Calculated properties

Crystal  Space group  System  Theory  Remark  Result
MgLaCu2  Fm-3m, no. 225  +3.6% (111) biaxial strain  DFT-HSE06  doubtful  E_strain 7.655 meV/atom
Pd2Cu2Zn  I4/mmm  -  DFT-PBEsol  without LO-TO splitting  highest phonon wavenumber at q = 0 (without LO–TO splitting) 230 cm^-1
Ag2NiSn  P4/mmm  -  DFT-PBEsol  -  directionally averaged resistivity–mean free path product 8.744 10⁻¹⁶ Ω m²; in-plane ρ0 × λ (⊥ c) 8.509 10⁻¹⁶ Ω m²; ρλ along the c-axis 9.255 10⁻¹⁶ Ω m²; ν (Hill average) 0.383
NaAg2TiF7  Cm, no. 8  -  DFT-PBEsol  -  volume per atom 13.0 Å³/atom